| formula | symmetry | theory | remark | result |
|---|---|---|---|---|
| InGa2AlSb4 | I-4 | DFT-r2SCAN | - | hole mass (harmonic mean over directions) 0.096 m_e |
| Ca4H6BrCl | #12 | DFT-PBEsol | doubtful: it relaxed to a cell whose proportions differ from the given one's by over 8% | hole mass (harmonic mean over directions) 0.199 m_e; shear modulus (Hill average) 30.69 GPa; Young's modulus (Hill average) 75.57 GPa; highest zone-centre vibration of the computed cell 1123 cm⁻¹; energy of mixing from Ca2H3Br and Ca2H3Cl in the P-3m1 structure 2.819 meV/atom; Poisson's ratio (Hill average) 0.231 |
| CdBe2Zn2Se5 | R3m | DFT-r2SCAN | - | hole mass (harmonic mean over directions) 0.503 m_e |
| Li2Pb2S3 | #12 | DFT-PBEsol | - | hole mass (harmonic mean over directions) 0.617 m_e; shear modulus (Hill average) 18.60 GPa; Young's modulus (Hill average) 45.95 GPa; Poisson's ratio (Hill average) 0.236; longitudinal speed of sound in a polycrystal 3.095 km/s |
| Cd2HgAsI3 | #6 | DFT-PBEsol | - | hole mass (harmonic mean over directions) 0.446 m_e; shear modulus (Hill average) 6.20 GPa; Young's modulus (Hill average) 16.30 GPa; Poisson's ratio (Hill average) 0.315; longitudinal speed of sound in a polycrystal 2.023 km/s; transverse speed of sound in a polycrystal 1.052 km/s |
| In5GaAs3P3 | #156 | DFT-r2SCAN | - | hole mass (harmonic mean over directions) 0.101 m_e |
| C4F12P2 | #2 | DFT (LDA) | doubtful | hole mass (harmonic mean over directions) 3.065 m_e |
| YMgNS | #166 | r2SCAN+D3(BJ) | - | hole mass (harmonic mean over directions) 1.152 m_e |
| Pb4CdSnS6 | #164 | DFT-r2SCAN | - | hole mass (harmonic mean over directions) 0.237 m_e |
| hafnium germanate | #65 | DFT-r2SCAN | - | hole mass (harmonic mean over directions) 1.659 m_e; shear modulus (Hill average) 125.8 GPa; Young's modulus (Hill average) 321.5 GPa; Poisson's ratio (Hill average) 0.278; longitudinal speed of sound in a polycrystal 7.154 km/s |
| CdIn4P4S | #160 | TASK | - | hole mass (harmonic mean over directions) 0.271 m_e |
| MgCdF4 | #109 | DFT-r2SCAN | doubtful | hole mass (harmonic mean over directions) 2.370 m_e |
| Al2SSe2 | Cm | DFT (LDA) | - | hole mass (harmonic mean over directions) 0.833 m_e |
| Ga2SiSe | #122 | DFT-PBEsol | - | hole mass (harmonic mean over directions) 0.170 m_e; shear modulus (Hill average) 34.38 GPa; Young's modulus (Hill average) 87.02 GPa; elastic constant C11 92.19 GPa; elastic constant C12 48.56 GPa |
| CsRb2MgI5 | Immm | DFT-r2SCAN | doubtful | hole mass (harmonic mean over directions) 1.477 m_e |
| magnesium gallium selenide | #121 | DFT-PBEsol | doubtful | hole mass (harmonic mean over directions) 0.326 m_e |
| CsLi2Bi | #59 | HLE17 | doubtful | hole mass (harmonic mean over directions) 0.491 m_e |
| CsLuRuH6 | F-43m | DFT-PBEsol | - | hole mass (harmonic mean over directions) 2.874 m_e |
| Cs2Mg2CuAgSe4 | C2/m | DFT (LDA) | doubtful | hole mass (harmonic mean over directions) 0.670 m_e |
| LiGaSnS4 | #82 | mBEEF | - | hole mass (harmonic mean over directions) 0.792 m_e |
| InSc2AlSb4 | R3m | DFT-r2SCAN | - | hole mass (harmonic mean over directions) 0.245 m_e |
| BaSrInAsO6 | #216 | r2SCAN+D3(BJ)-ATM | doubtful | hole mass (harmonic mean over directions) 1.131 m_e |
| Mg2HgZn2Te5 | #160 | AM05 | - | hole mass (harmonic mean over directions) 0.248 m_e |
| Sr2OsO6 | #147 | DFT (LDA) | - | hole mass (harmonic mean over directions) 1.642 m_e |